Computed values

Calculations on the band of the bend of OH bonded to Si (the 3rd highest in wavenumber of 3 such; one mode per cell) at the reacting site before the step O-H* + O-Si(nPr)Cl2* → (O)2Si(nPr)Cl* + HCl (earlier: Si(nPr)Cl3 binds at O-H and loses Cl as HCl) on a-SiO2 with 4.1 surface OH sites per nm² (1.5 nm² surface cell) with PBEsol (remark: not checked against measurements; one small patch, and a learned potential made the glass) yield a surface-normal component of the infrared intensity per cell of 26 km/mol.